Computed values

According to PET-OMAD-S (machine-learned potential), Li4Sr4Bi3Sb (space group I4mm) (+1.5% uniaxial strain along [100]) has an atomic volume of 28 Å³/atom. At the r2SCAN meta-GGA level, Ba3As2S8 (space group No. 164) (biaxially strained by +1.5% in the (0001) plane, cell otherwise fixed) shows an average nearest-neighbor distance ⟨dNN⟩ of 2.384 angstrom, a shortest Ba nearest-neighbour distance of 3.048 angstrom and a longest Ba–neighbour distance in the first coordination sphere of 3.650 angstrom. At the r²SCAN+D3(BJ) level, C16H4F6P2Se2 (space group P-1) (at 6 GPa) (remark: doubtful: the cell isn't fully relaxed) shows an atomic volume of 10 Å³/atom. At the HSE06 hybrid DFT level, Ag2CuAl2 (space group I4/mmm) (on the lattice of Ag2CuIn2) shows a density of states within about 0.2 eV of the Fermi energy of 0.300 states/eV per atom. At the r2SCAN meta-GGA level, Sr2CaIrSe6 (space group No. 14) shows an atomic volume of 27 Å³/atom. At the PBE0 level, NaLa2TlS4 (space group No. 10) shows a calculated bandgap energy of 3.1 eV. According to MS2, ordered Sn0.5625Si0.4375 (space group No. 156) (ε_biax = +0.75% in the (0001) plane) has a calculated bandgap energy of 0.0 eV. According to rVV10, C24H16S2 (space group P21/c) (at 0.5 GPa) has a directional harmonic mean hole mass ⟨1/mh*⟩⁻¹ of 2.076 m0.